First-principles data

compound; symmetry; method; a-axis hole effective mass [m₀]; hole effective mass along [001] [m₀]; hole effective mass along the b axis [m₀]
I4 In1 K3; No. 65; r²SCAN+rVV10; 1.8; 4.2; 4.4